Relaxed structures from a DFT study of Y on B's site at the coherent twin boundary on (111) in BP (F-43m); a rotation twin

They can include metastable forms, forms that only their symmetry keeps from distorting, and reference structures, such as a clean host or a free molecule. Many lattices were held, and may come from another functional. Learned potentials proposed many of the starting structures, and made any amorphous part.

A periodic cell with the fault and a point defect at one site (167 B, 168 P and 1 Y atoms), relaxed in r2SCAN:
336
Lattice="9.6139 -5.5506 0 0 11.1011 0 0 0 36.678" pbc="T T T"
P 8.012 -2.778 1.936
P 3.204 -0.002 1.937
P 6.409 -0.002 1.937
P 1.602 2.773 1.936
P 4.806 2.773 1.936
P 8.011 2.773 1.937
P 0 5.549 1.936
P 3.205 5.548 1.937
P 6.409 5.548 1.937
P 1.602 8.324 1.937
P 4.807 8.323 1.936
P 0 11.099 1.937
B 4.807 -0.928 2.589
B 8.012 -0.927 2.589
B 0 1.848 2.591
B 3.204 1.848 2.59
B 6.409 1.848 2.59
B 1.602 4.624 2.589
B 4.807 4.623 2.59
B 8.012 4.623 2.591
B 0 7.399 2.59
B 3.205 7.399 2.59
B 6.41 7.398 2.59
B 1.602 10.174 2.59
P 8.012 -0.927 4.55
P 1.602 4.624 4.55
P 4.807 -0.928 4.55
P 0 1.848 4.552
P 3.204 1.848 4.551
P 6.408 1.849 4.55
P 4.807 4.623 4.55
P 8.011 4.623 4.552
P 0 7.4 4.551
P 3.205 7.399 4.55
P 6.41 7.398 4.551
P 1.602 10.174 4.552
B 6.411 -1.852 5.203
B 1.602 0.923 5.206
B 4.807 0.922 5.203
B 8.011 0.924 5.202
B 0 3.699 5.205
B 3.203 3.699 5.203
B 6.409 3.699 5.205
B 1.604 6.475 5.202
B 4.808 6.472 5.203
B 8.013 6.473 5.206
B 3.205 9.249 5.205
B 0 9.25 5.206
P 6.411 -1.852 7.162
P 1.602 0.923 7.167
P 4.806 0.921 7.161
P 8.01 0.925 7.161
P 0 3.699 7.166
P 3.202 3.698 7.162
P 6.408 3.698 7.166
P 1.603 6.476 7.161
P 4.808 6.472 7.162
P 8.012 6.473 7.167
P 0 9.25 7.167
P 3.205 9.249 7.166
B 8.012 -2.778 7.821
B 3.204 -0.001 7.821
B 6.409 -0.002 7.819
B 1.602 2.772 7.821
B 4.801 2.77 7.811
B 8.013 2.774 7.821
B 3.205 5.549 7.819
B 6.41 5.549 7.821
B 0 5.555 7.811
B 1.601 8.324 7.821
B 4.813 8.321 7.811
B 0 11.099 7.827
P 8.015 -2.773 9.808
P 0 -0.001 9.816
P 3.207 -0.007 9.808
P 6.41 -0.002 9.804
P 1.599 2.778 9.808
P 4.794 2.766 9.79
P 8.006 2.774 9.808
P 3.205 5.549 9.804
P 6.407 5.544 9.808
P 0 5.564 9.79
P 1.608 8.325 9.808
P 4.82 8.317 9.79
B 0 3.725 10.442
B 6.387 3.686 10.442
B 3.227 9.236 10.443
B 6.413 -1.853 10.464
B 1.599 0.921 10.475
B 4.805 0.921 10.464
B 8.011 0.927 10.464
B 3.202 3.698 10.464
B 1.603 6.477 10.464
B 4.809 6.472 10.464
B 8.016 6.472 10.475
B 0 9.254 10.475
P 7.992 -4.615 12.446
P 3.244 -1.874 12.387
P 6.415 -1.847 12.425
P 1.623 0.935 12.446
P 4.809 0.917 12.425
P 8.006 0.926 12.425
P 0.001 3.744 12.387
P 3.2 3.704 12.425
P 6.371 3.677 12.387
P 1.609 6.476 12.425
P 4.806 6.468 12.425
P 0.001 9.227 12.446
B 1.683 -0.973 13.05
B 0.001 1.943 13.049
B 7.931 4.578 13.049
B 4.822 -0.928 13.085
B 8.007 -0.913 13.085
B 6.401 1.838 13.085
B 3.219 1.857 13.093
B 1.608 4.637 13.085
B 4.794 4.622 13.085
B 0 7.384 13.092
B 3.214 7.388 13.085
B 6.396 7.407 13.093
Y 9.613 5.55 14.869
P 2.086 -1.204 14.967
P 0.001 2.41 14.966
P 7.527 4.344 14.965
P 6.403 -3.697 15.054
P 4.88 -0.933 15.06
P 7.981 -0.86 15.059
P 6.369 1.789 15.06
P 3.213 1.853 15.054
P 4.736 4.618 15.06
P 1.634 4.69 15.06
P 3.247 7.339 15.06
P 0.001 7.392 15.053
B 4.812 -2.779 15.712
B 7.936 -2.668 15.729
B 3.337 0.011 15.729
B 6.41 -0.001 15.713
B 7.957 2.655 15.728
B 4.804 2.772 15.712
B 1.68 2.882 15.729
B 3.205 5.549 15.713
B 0.001 5.555 15.712
B 6.279 5.562 15.729
B 1.659 8.205 15.728
P 0.001 0 17.632
P 4.812 -2.778 17.676
P 8.006 -2.767 17.68
P 3.217 0.001 17.68
P 6.41 -0.001 17.677
P 1.61 2.784 17.68
P 4.804 2.773 17.676
P 8.009 2.765 17.68
P 3.206 5.55 17.677
P 0.001 5.555 17.677
P 6.399 5.552 17.68
P 1.608 8.315 17.68
B 8.017 -4.628 18.313
B 3.21 -1.853 18.324
B 6.408 -1.847 18.336
B 1.599 0.922 18.313
B 4.812 0.925 18.336
B 8.011 0.921 18.336
B 0.001 3.704 18.325
B 3.208 3.703 18.336
B 6.407 3.698 18.324
B 1.605 6.472 18.336
B 4.804 6.475 18.336
B 0.001 9.256 18.312
P 8.008 -4.623 20.277
P 3.206 -1.851 20.288
P 6.408 -1.85 20.295
P 1.609 0.927 20.277
P 4.81 0.926 20.295
P 8.013 0.922 20.295
P 0.001 3.7 20.288
P 3.208 3.701 20.295
P 6.411 3.7 20.288
P 1.603 6.473 20.295
P 4.806 6.477 20.295
P 0.001 9.245 20.276
B 6.41 -3.701 20.946
B 1.602 -0.925 20.933
B 4.807 -0.925 20.945
B 8.013 -0.927 20.945
B 0.001 1.848 20.933
B 3.206 1.85 20.946
B 6.412 1.85 20.945
B 1.604 4.624 20.945
B 4.809 4.626 20.945
B 8.015 4.626 20.932
B 0.001 7.4 20.946
B 3.204 7.401 20.945
P 6.41 -3.701 22.905
P 1.602 -0.925 22.897
P 4.807 -0.926 22.905
P 8.013 -0.927 22.905
P 0.001 1.848 22.897
P 3.207 1.85 22.905
P 6.411 1.851 22.905
P 1.603 4.624 22.905
P 4.809 4.625 22.905
P 8.014 4.625 22.897
P 0.001 7.399 22.905
P 3.205 7.401 22.905
B 4.808 -2.776 23.559
B 8.013 -2.777 23.556
B 0.001 -0.001 23.553
B 3.204 -0.001 23.556
B 6.41 -0.001 23.557
B 1.603 2.774 23.556
B 4.808 2.775 23.559
B 8.013 2.776 23.556
B 0.001 5.549 23.558
B 3.206 5.55 23.557
B 6.412 5.55 23.556
B 1.603 8.326 23.556
P 4.808 -2.776 25.517
P 8.013 -2.777 25.516
P 0.001 -0.001 25.514
P 3.205 -0.001 25.516
P 6.41 -0.001 25.516
P 1.603 2.774 25.516
P 4.808 2.775 25.517
P 8.013 2.775 25.516
P 0.001 5.55 25.517
P 3.206 5.55 25.516
P 6.411 5.549 25.516
P 1.603 8.326 25.516
B 8.013 -4.627 26.171
B 3.205 -1.851 26.172
B 6.41 -1.851 26.171
B 1.603 0.924 26.171
B 4.807 0.924 26.171
B 8.012 0.925 26.171
B 0.001 3.699 26.172
B 3.205 3.699 26.171
B 6.41 3.7 26.172
B 1.603 6.475 26.171
B 4.808 6.475 26.171
B 0.001 9.251 26.17
P 8.012 -4.627 28.155
P 3.205 -1.851 28.156
P 6.41 -1.852 28.155
P 1.603 0.924 28.155
P 4.807 0.923 28.155
P 8.012 0.924 28.155
P 0.001 3.699 28.155
P 3.205 3.699 28.155
P 6.41 3.699 28.156
P 1.603 6.475 28.155
P 4.808 6.474 28.155
P 0.001 9.25 28.155
B 4.808 -2.777 28.814
B 8.012 -2.777 28.814
B 0.001 -0.001 28.814
B 3.205 -0.001 28.814
B 6.41 -0.001 28.814
B 1.603 2.774 28.814
B 4.808 2.774 28.814
B 8.012 2.774 28.814
B 0.001 5.549 28.814
B 3.205 5.549 28.814
B 6.41 5.549 28.814
B 1.603 8.325 28.814
P 8.012 -2.777 30.772
P 3.205 -0.001 30.772
P 6.41 -0.001 30.772
P 1.603 2.774 30.772
P 4.807 2.774 30.772
P 8.012 2.774 30.772
P 0 5.549 30.772
P 3.205 5.549 30.772
P 6.41 5.549 30.772
P 1.603 8.324 30.772
P 4.808 8.324 30.772
P 0 11.1 30.772
B 4.807 -0.927 31.425
B 8.012 -0.927 31.425
B 0 1.849 31.425
B 3.205 1.849 31.425
B 6.41 1.849 31.425
B 1.603 4.624 31.425
B 4.807 4.624 31.425
B 8.012 4.624 31.425
B 0 7.399 31.425
B 3.205 7.399 31.425
B 6.41 7.399 31.425
B 1.603 10.174 31.425
P 4.807 -0.927 33.386
P 8.012 -0.927 33.386
P 0 1.849 33.386
P 3.205 1.849 33.386
P 6.409 1.849 33.386
P 1.603 4.624 33.386
P 4.807 4.624 33.386
P 8.012 4.624 33.386
P 0 7.399 33.386
P 3.205 7.399 33.386
P 6.41 7.399 33.386
P 1.602 10.174 33.386
B 6.41 -1.852 34.039
B 1.602 0.923 34.039
B 4.807 0.923 34.039
B 8.012 0.924 34.039
B 0 3.699 34.039
B 3.205 3.699 34.039
B 6.409 3.699 34.039
B 1.603 6.474 34.039
B 4.807 6.474 34.039
B 8.012 6.474 34.039
B 0 9.249 34.04
B 3.205 9.249 34.039
P 6.409 -1.852 36
P 1.602 0.923 36
P 4.807 0.923 36
P 8.011 0.923 36
P 0 3.699 36
P 3.205 3.699 36
P 6.409 3.699 36
P 1.603 6.474 36
P 4.807 6.474 36
P 8.012 6.474 36
P 0 9.249 36.001
P 3.205 9.249 36
B 8.012 -2.777 36.653
B 3.205 -0.002 36.654
B 6.409 -0.002 36.654
B 1.602 2.773 36.653
B 4.807 2.773 36.653
B 8.012 2.773 36.654
B 0 5.549 36.653
B 3.205 5.549 36.654
B 6.409 5.549 36.654
B 1.603 8.324 36.654
B 4.807 8.324 36.653
B 0 11.099 36.654

A periodic cell with the fault and a point defect at one site (167 B, 168 P and 1 Y atoms), relaxed in r2SCAN:
336
Lattice="9.6139 -5.5506 0 0 11.1011 0 0 0 36.678" pbc="T T T"
Y 0.001 0.8 0.264
P 7.993 -2.812 1.948
P 6.417 -0.02 1.942
P 1.624 2.738 1.948
P 4.816 2.756 1.942
P 0.001 5.53 1.94
P 3.2 5.53 1.941
P 4.8 8.307 1.942
P 3.218 -0.021 1.951
P 8.007 2.749 1.951
P 6.399 5.529 1.951
P 1.61 8.299 1.951
P 0.001 10.964 2.498
B 4.816 -0.95 2.608
B 8.021 -0.949 2.6
B 3.221 1.822 2.608
B 6.413 1.823 2.611
B 1.595 4.601 2.6
B 4.801 4.6 2.608
B 0.001 7.38 2.607
B 3.204 7.373 2.611
B 6.395 7.373 2.608
B 0.002 1.828 2.705
B 7.931 4.546 2.712
B 1.686 10.097 2.711
P 4.814 -0.955 4.581
P 8.016 -0.954 4.575
P 0.001 1.846 4.629
P 3.21 1.823 4.577
P 6.406 1.822 4.581
P 1.6 4.596 4.574
P 4.802 4.596 4.581
P 7.958 4.567 4.645
P 0.001 7.373 4.574
P 3.21 7.372 4.581
P 6.406 7.373 4.578
P 1.658 10.118 4.645
B 6.415 -1.877 5.229
B 1.616 0.894 5.245
B 4.809 0.894 5.233
B 8.012 0.898 5.227
B 3.202 3.673 5.229
B 1.604 6.448 5.227
B 4.807 6.445 5.233
B 8.001 6.445 5.245
B 0.002 9.216 5.245
B 0.001 3.689 5.26
B 6.377 3.654 5.282
B 3.24 9.205 5.282
P 6.413 -1.876 7.194
P 1.608 0.901 7.201
P 4.807 0.899 7.196
P 8.012 0.9 7.191
P 0.001 3.686 7.208
P 3.203 3.675 7.194
P 6.392 3.665 7.221
P 4.809 6.449 7.196
P 1.604 6.45 7.191
P 8.009 6.451 7.202
P 0.002 9.221 7.2
P 3.225 9.215 7.221
B 6.411 -0.025 7.847
B 3.206 5.526 7.847
B 0.002 11.076 7.848
B 8.014 -2.797 7.852
B 3.211 -0.028 7.855
B 4.797 2.745 7.865
B 8.009 2.748 7.853
B 1.603 2.754 7.852
B 0.001 5.533 7.855
B 6.407 5.522 7.855
B 1.608 8.298 7.853
B 4.82 8.295 7.865
P 8.013 -2.794 9.834
P 3.208 -0.02 9.836
P 6.411 -0.02 9.832
P 1.604 2.757 9.834
P 4.803 2.753 9.841
P 8.012 2.754 9.834
P 0.002 5.535 9.835
P 3.206 5.531 9.832
P 6.41 5.53 9.836
P 1.605 8.305 9.834
P 4.815 8.303 9.84
P 0.002 11.081 9.831
B 6.413 -1.868 10.493
B 1.604 0.906 10.489
B 4.809 0.904 10.493
B 8.013 0.906 10.491
B 0.002 3.684 10.49
B 3.204 3.683 10.493
B 6.409 3.68 10.491
B 1.605 6.457 10.491
B 4.809 6.455 10.493
B 8.013 6.457 10.489
B 0.002 9.232 10.489
B 3.209 9.231 10.491
P 6.412 -1.864 12.447
P 1.604 0.911 12.445
P 4.809 0.91 12.447
P 8.013 0.911 12.446
P 0.002 3.687 12.446
P 3.206 3.687 12.447
P 6.411 3.686 12.446
P 1.605 6.462 12.446
P 4.809 6.46 12.447
P 8.014 6.462 12.445
P 0.002 9.237 12.444
P 3.207 9.236 12.446
B 4.809 -0.939 13.098
B 8.014 -0.938 13.098
B 0.002 1.837 13.096
B 3.207 1.837 13.096
B 6.411 1.837 13.097
B 1.604 4.613 13.098
B 4.809 4.612 13.098
B 8.013 4.612 13.096
B 0.002 7.388 13.096
B 3.207 7.387 13.097
B 6.411 7.387 13.096
B 1.604 10.163 13.096
P 4.809 -0.934 15.055
P 8.014 -0.933 15.055
P 0.002 1.842 15.054
P 3.207 1.842 15.054
P 6.411 1.842 15.055
P 1.604 4.617 15.055
P 4.809 4.617 15.055
P 8.014 4.617 15.054
P 0.002 7.393 15.054
P 3.207 7.392 15.055
P 6.412 7.392 15.054
P 1.604 10.168 15.054
B 8.014 -2.783 15.705
B 3.207 -0.008 15.705
B 6.411 -0.008 15.705
B 1.604 2.768 15.705
B 4.809 2.768 15.705
B 8.014 2.768 15.705
B 0.002 5.543 15.706
B 3.207 5.543 15.705
B 6.412 5.543 15.705
B 1.604 8.318 15.705
B 4.809 8.318 15.705
B 0.002 11.094 15.705
P 8.014 -2.778 17.663
P 3.207 -0.003 17.663
P 6.411 -0.003 17.663
P 1.604 2.772 17.663
P 4.809 2.772 17.663
P 8.014 2.772 17.663
P 0.002 5.548 17.663
P 3.207 5.547 17.663
P 6.411 5.548 17.663
P 1.604 8.323 17.663
P 4.809 8.323 17.663
P 0.002 11.098 17.663
B 8.014 -4.628 18.314
B 3.207 -1.852 18.314
B 6.411 -1.852 18.314
B 1.604 0.923 18.314
B 4.809 0.923 18.314
B 8.013 0.923 18.314
B 0.002 3.698 18.314
B 3.206 3.698 18.314
B 6.411 3.698 18.314
B 1.604 6.473 18.314
B 4.809 6.473 18.314
B 0.002 9.249 18.314
P 8.014 -4.623 20.272
P 3.207 -1.848 20.272
P 6.411 -1.848 20.272
P 1.604 0.927 20.272
P 4.809 0.927 20.272
P 8.013 0.927 20.272
P 0.002 3.703 20.272
P 3.206 3.703 20.272
P 6.411 3.703 20.272
P 1.604 6.478 20.272
P 4.809 6.478 20.272
P 0.002 9.253 20.272
B 6.411 -3.697 20.923
B 1.604 -0.922 20.923
B 4.809 -0.922 20.923
B 8.013 -0.922 20.923
B 0.002 1.853 20.923
B 3.206 1.853 20.923
B 6.411 1.853 20.923
B 1.604 4.628 20.923
B 4.809 4.629 20.923
B 8.013 4.628 20.923
B 0.002 7.403 20.922
B 3.207 7.404 20.923
P 6.411 -3.692 22.88
P 1.604 -0.918 22.881
P 4.809 -0.918 22.881
P 8.013 -0.918 22.881
P 0.002 1.858 22.881
P 3.206 1.858 22.88
P 6.411 1.858 22.88
P 1.604 4.633 22.881
P 4.809 4.633 22.881
P 8.014 4.633 22.881
P 0.002 7.408 22.879
P 3.206 7.408 22.88
B 4.808 -2.767 23.531
B 8.013 -2.767 23.532
B 0.002 0.008 23.532
B 3.206 0.009 23.531
B 6.411 0.008 23.531
B 1.604 2.784 23.532
B 4.809 2.783 23.531
B 8.014 2.783 23.531
B 0.001 5.559 23.531
B 3.206 5.559 23.531
B 6.411 5.56 23.531
B 1.603 8.333 23.531
P 4.807 -2.762 25.488
P 8.013 -2.763 25.489
P 0.001 0.013 25.489
P 3.205 0.014 25.487
P 6.411 0.012 25.488
P 1.604 2.788 25.489
P 4.809 2.788 25.488
P 8.014 2.787 25.487
P 0.001 5.563 25.488
P 3.205 5.563 25.488
P 6.411 5.564 25.487
P 1.602 8.338 25.487
B 8.013 -4.612 26.142
B 3.202 -1.836 26.135
B 6.41 -1.836 26.141
B 1.603 0.939 26.142
B 4.809 0.938 26.14
B 8.013 0.938 26.142
B 0.001 3.715 26.141
B 3.206 3.714 26.14
B 6.414 3.715 26.135
B 1.603 6.488 26.142
B 4.807 6.488 26.14
B 0.001 9.264 26.142
P 8.013 -4.607 28.125
P 3.199 -1.83 28.113
P 6.407 -1.831 28.122
P 1.603 0.944 28.125
P 4.81 0.944 28.121
P 8.013 0.942 28.124
P 0.001 3.72 28.121
P 3.209 3.72 28.122
P 6.416 3.721 28.113
P 1.603 6.492 28.125
P 4.805 6.495 28.121
P 0.001 9.267 28.124
B 4.795 -2.751 28.766
B 8.012 -2.754 28.778
B 0.001 0.017 28.783
B 3.206 0.018 28.776
B 6.41 0.019 28.782
B 1.603 2.797 28.778
B 4.82 2.8 28.766
B 8.013 2.792 28.78
B 0.001 5.568 28.783
B 3.205 5.569 28.782
B 6.409 5.569 28.776
B 1.602 8.343 28.78
P 4.787 -2.744 30.713
P 8.007 -2.749 30.732
P 0.001 0.018 30.741
P 3.209 0.026 30.731
P 6.41 0.022 30.741
P 1.609 2.801 30.732
P 4.828 2.807 30.713
P 8.015 2.794 30.737
P 0.001 5.573 30.742
P 3.206 5.572 30.741
P 6.406 5.577 30.731
P 1.601 8.345 30.737
B 6.378 -3.659 31.342
B 3.238 1.891 31.342
B 1.608 -0.907 31.389
B 4.804 -0.901 31.389
B 8.013 -0.902 31.395
B 0.001 1.873 31.383
B 6.416 1.872 31.393
B 1.603 4.648 31.395
B 4.812 4.649 31.389
B 8.008 4.643 31.389
B 0.001 7.421 31.397
B 3.2 7.423 31.393
P 6.371 -3.658 33.278
P 1.607 -0.912 33.348
P 0.001 1.871 33.342
P 3.246 1.892 33.278
P 8.009 4.638 33.348
P 4.806 -0.902 33.355
P 8.011 -0.9 33.36
P 6.419 1.87 33.36
P 4.811 4.649 33.355
P 1.605 4.65 33.359
P 0.001 7.433 33.362
P 3.197 7.42 33.36
B 7.954 -4.587 33.885
B 1.663 0.963 33.885
B 3.208 -1.832 34.019
B 6.405 -1.826 34.004
B 4.82 0.946 34.01
B 8.021 0.948 34.024
B 0.001 3.715 34.002
B 3.212 3.725 34.004
B 6.409 3.718 34.02
B 1.595 6.499 34.024
B 4.796 6.497 34.01
B 0.001 9.279 34.034
P 2.08 1.095 35.743
P 7.535 6.647 35.743
P 3.207 -1.853 35.99
P 6.382 -1.795 35.983
P 4.881 0.933 35.996
P 8.031 0.94 35.996
P 0.001 3.7 35.962
P 6.409 3.698 35.991
P 3.234 3.755 35.983
P 1.585 6.491 35.997
P 4.735 6.484 35.996
P 0.001 9.304 36.008
B 4.802 -2.769 36.65
B 7.935 -2.729 36.613
B 6.45 0.031 36.648
B 1.681 2.821 36.612
B 4.814 2.781 36.65
B 3.167 5.581 36.647
B 3.334 -0.023 36.654
B 8.028 2.792 36.654
B 6.282 5.528 36.655
B 0.001 5.552 36.653
B 1.589 8.342 36.654

A periodic cell with the fault and a point defect at one site (167 B, 168 P and 1 Y atoms), relaxed in r2SCAN:
336
Lattice="9.6139 -5.5506 0 0 11.1011 0 0 0 36.678" pbc="T T T"
Y 8.92 5.149 0.266
P 4.818 -2.759 1.943
P 6.423 0.015 1.943
P 4.824 2.785 1.942
P 8.053 2.776 1.95
P 0.02 5.552 1.943
P 3.225 5.555 1.943
P 6.431 5.586 1.949
P 8.023 -2.755 1.953
P 3.23 0.008 1.953
P 1.622 2.793 1.953
P 1.626 8.326 1.953
P 0.118 0.068 2.5
B 6.425 -3.673 2.61
B 4.829 -0.91 2.612
B 8.029 -0.906 2.61
B 3.222 1.86 2.609
B 6.426 1.869 2.602
B 1.626 4.637 2.612
B 4.832 4.63 2.602
B 0.032 7.401 2.61
B 3.229 7.406 2.61
B 1.711 -0.957 2.713
B 0.027 1.961 2.713
B 8.03 4.636 2.707
P 6.431 -3.683 4.579
P 1.68 -0.943 4.647
P 4.833 -0.915 4.583
P 8.034 -0.906 4.582
P 0.023 1.927 4.646
P 3.228 1.864 4.575
P 6.432 1.868 4.576
P 1.624 4.644 4.583
P 4.834 4.637 4.576
P 8.014 4.627 4.631
P 0.025 7.411 4.579
P 3.232 7.411 4.582
B 8.032 -4.599 5.247
B 6.435 -1.834 5.234
B 1.632 0.943 5.246
B 4.831 0.938 5.229
B 8.032 0.942 5.231
B 3.227 3.715 5.229
B 1.629 6.49 5.234
B 4.832 6.486 5.231
B 0.033 9.256 5.247
B 3.261 -1.856 5.284
B 6.419 3.706 5.262
B 0.023 3.753 5.284
P 8.03 -4.609 7.203
P 3.245 -1.848 7.222
P 6.433 -1.838 7.198
P 1.628 0.94 7.202
P 4.829 0.938 7.193
P 8.032 0.94 7.196
P 0.022 3.735 7.223
P 3.226 3.714 7.193
P 6.421 3.708 7.21
P 1.625 6.49 7.198
P 4.83 6.487 7.196
P 0.023 9.26 7.203
B 0.022 0.013 7.849
B 6.431 0.013 7.849
B 3.227 5.563 7.849
B 4.839 -2.769 7.866
B 8.034 -2.757 7.857
B 3.231 0.01 7.854
B 1.624 2.793 7.854
B 4.823 2.785 7.857
B 8.03 2.787 7.854
B 0.021 5.576 7.866
B 6.428 5.561 7.854
B 1.629 8.337 7.857
P 4.831 -2.768 9.842
P 8.03 -2.763 9.838
P 0.018 0.011 9.833
P 3.225 0.011 9.836
P 6.427 0.011 9.834
P 1.621 2.788 9.836
P 4.822 2.784 9.837
P 8.029 2.786 9.836
P 0.018 5.568 9.842
P 3.223 5.561 9.834
P 6.426 5.561 9.836
P 1.622 8.335 9.838
B 8.029 -4.615 10.491
B 3.224 -1.841 10.492
B 6.428 -1.839 10.495
B 1.62 0.936 10.49
B 4.825 0.935 10.493
B 8.027 0.937 10.495
B 0.018 3.713 10.492
B 3.222 3.711 10.493
B 6.425 3.71 10.491
B 1.622 6.487 10.495
B 4.825 6.484 10.495
B 0.018 9.261 10.491
P 8.026 -4.617 12.446
P 3.22 -1.842 12.448
P 6.425 -1.841 12.449
P 1.617 0.934 12.446
P 4.822 0.933 12.448
P 8.025 0.934 12.449
P 0.015 3.709 12.448
P 3.219 3.709 12.448
P 6.423 3.708 12.447
P 1.618 6.484 12.449
P 4.821 6.483 12.449
P 0.015 9.26 12.447
B 6.423 -3.693 13.098
B 1.616 -0.917 13.097
B 4.821 -0.917 13.099
B 8.026 -0.917 13.099
B 0.014 1.858 13.097
B 3.219 1.858 13.098
B 6.423 1.858 13.099
B 1.616 4.633 13.099
B 4.821 4.633 13.099
B 8.025 4.633 13.097
B 0.014 7.409 13.098
B 3.219 7.409 13.099
P 6.42 -3.695 15.056
P 1.613 -0.919 15.056
P 4.818 -0.919 15.056
P 8.023 -0.919 15.057
P 0.011 1.856 15.055
P 3.215 1.856 15.056
P 6.42 1.856 15.056
P 1.613 4.631 15.057
P 4.818 4.631 15.056
P 8.022 4.631 15.055
P 0.011 7.406 15.056
P 3.216 7.406 15.056
B 4.817 -2.77 15.707
B 8.022 -2.77 15.707
B 0.01 0.005 15.706
B 3.215 0.005 15.707
B 6.419 0.005 15.707
B 1.612 2.78 15.707
B 4.817 2.78 15.707
B 8.022 2.78 15.707
B 0.01 5.556 15.707
B 3.215 5.556 15.707
B 6.42 5.556 15.707
B 1.613 8.331 15.707
P 4.814 -2.773 17.665
P 8.018 -2.773 17.665
P 0.007 0.002 17.664
P 3.211 0.003 17.665
P 6.416 0.003 17.665
P 1.609 2.778 17.665
P 4.813 2.778 17.665
P 8.018 2.778 17.665
P 0.007 5.553 17.665
P 3.211 5.553 17.665
P 6.416 5.553 17.664
P 1.609 8.328 17.665
B 8.017 -4.624 18.315
B 3.21 -1.848 18.315
B 6.415 -1.848 18.316
B 1.608 0.927 18.315
B 4.813 0.927 18.315
B 8.017 0.927 18.316
B 0.006 3.702 18.316
B 3.21 3.702 18.316
B 6.415 3.702 18.316
B 1.608 6.478 18.316
B 4.813 6.478 18.316
B 0.006 9.253 18.316
P 8.013 -4.626 20.273
P 3.206 -1.851 20.273
P 6.411 -1.851 20.273
P 1.604 0.925 20.273
P 4.809 0.925 20.273
P 8.013 0.925 20.273
P 0.002 3.7 20.274
P 3.206 3.7 20.273
P 6.411 3.7 20.273
P 1.604 6.475 20.274
P 4.808 6.475 20.273
P 0.001 9.251 20.273
B 1.603 -0.926 20.924
B 4.807 -0.926 20.924
B 8.012 -0.926 20.924
B 0 1.849 20.924
B 3.205 1.849 20.924
B 6.41 1.849 20.924
B 1.603 4.624 20.924
B 4.807 4.624 20.924
B 8.012 4.624 20.925
B 0 7.4 20.924
B 3.205 7.4 20.924
B 6.409 7.399 20.924
P 9.61 -3.704 22.882
P 4.803 -0.928 22.882
P 8.007 -0.929 22.882
P 3.201 1.847 22.881
P 6.405 1.847 22.882
P 9.609 1.847 22.882
P 1.598 4.622 22.882
P 4.803 4.622 22.882
P 8.007 4.622 22.883
P 3.2 7.397 22.882
P 6.405 7.397 22.882
P 1.598 10.173 22.882
B 8.006 -2.78 23.532
B 3.2 -0.003 23.532
B 6.404 -0.004 23.533
B 9.609 -0.004 23.533
B 1.598 2.771 23.532
B 4.802 2.771 23.533
B 8.006 2.771 23.533
B 3.2 5.546 23.533
B 6.404 5.546 23.533
B 9.609 5.547 23.534
B 1.596 8.322 23.532
B 4.802 8.322 23.532
P 8.001 -2.783 25.488
P 3.195 -0.005 25.488
P 6.399 -0.006 25.489
P 9.604 -0.008 25.489
P 1.594 2.768 25.488
P 4.797 2.768 25.49
P 8.002 2.768 25.49
P 3.195 5.543 25.489
P 6.399 5.544 25.49
P 9.604 5.544 25.491
P 1.591 8.319 25.488
P 4.796 8.32 25.489
B 6.398 -1.857 26.141
B 9.604 -1.861 26.137
B 1.592 0.918 26.143
B 4.796 0.918 26.143
B 8.001 0.917 26.142
B 3.194 3.693 26.143
B 6.398 3.692 26.142
B 9.603 3.693 26.143
B 1.592 6.468 26.141
B 4.795 6.468 26.142
B 8 6.468 26.143
B 3.191 9.246 26.137
P 6.391 -1.859 28.123
P 9.599 -1.867 28.114
P 1.588 0.916 28.126
P 4.792 0.916 28.126
P 7.996 0.912 28.123
P 3.19 3.69 28.126
P 6.392 3.689 28.123
P 9.597 3.69 28.126
P 1.586 6.463 28.123
P 4.788 6.467 28.123
P 7.995 6.465 28.126
P 3.184 9.245 28.114
B 7.995 -2.785 28.777
B 3.189 -0.009 28.781
B 6.393 -0.01 28.784
B 9.598 -0.024 28.767
B 1.587 2.765 28.781
B 4.791 2.765 28.784
B 7.993 2.763 28.779
B 3.188 5.54 28.784
B 6.39 5.539 28.779
B 9.599 5.541 28.784
B 1.587 8.315 28.777
B 4.779 8.323 28.767
P 7.986 -2.787 30.732
P 3.186 -0.009 30.738
P 6.39 -0.012 30.743
P 9.596 -0.035 30.715
P 1.586 2.763 30.738
P 4.787 2.763 30.743
P 7.991 2.756 30.733
P 3.185 5.538 30.743
P 6.383 5.541 30.733
P 9.598 5.54 30.742
P 1.581 8.308 30.732
P 4.769 8.326 30.715
B 9.594 1.8 31.343
B 6.357 7.407 31.343
B 9.596 -3.707 31.39
B 4.784 -0.933 31.394
B 7.992 -0.941 31.39
B 3.186 1.838 31.398
B 6.389 1.838 31.396
B 1.585 4.608 31.394
B 4.787 4.613 31.396
B 7.991 4.613 31.384
B 3.182 7.391 31.39
B 1.588 10.162 31.39
P 9.597 1.793 33.279
P 7.992 4.614 33.343
P 6.352 7.413 33.279
P 1.592 10.165 33.35
P 9.6 -3.705 33.35
P 4.785 -0.929 33.361
P 7.992 -0.94 33.356
P 3.176 1.832 33.363
P 6.388 1.835 33.361
P 1.589 4.607 33.361
P 4.784 4.613 33.361
P 3.183 7.39 33.356
B 9.61 3.628 33.886
B 7.948 6.507 33.887
B 6.385 -1.851 34.011
B 9.597 -1.859 34.021
B 1.577 0.909 34.035
B 4.782 0.92 34.026
B 7.993 0.906 34.005
B 3.188 3.68 34.026
B 6.395 3.692 34.003
B 1.59 6.454 34.012
B 4.782 6.467 34.005
B 3.189 9.239 34.021
P 7.625 -4.299 35.745
P 0.09 8.751 35.744
P 3.207 -1.851 35.992
P 6.364 -1.792 35.997
P 1.555 0.897 36.009
P 4.784 0.932 35.998
P 7.977 0.872 35.984
P 0.001 3.702 35.992
P 3.2 3.676 35.998
P 6.408 3.7 35.963
P 1.632 6.407 35.997
P 4.744 6.471 35.984
B 6.363 0.018 36.649
B 8.01 2.684 36.614
B 3.197 5.5 36.649
B 6.33 5.594 36.614
B 7.966 -2.653 36.656
B 3.182 0.004 36.656
B 9.612 -0.009 36.651
B 1.595 2.753 36.656
B 4.805 2.774 36.654
B 1.686 8.225 36.656
B 4.799 8.327 36.651
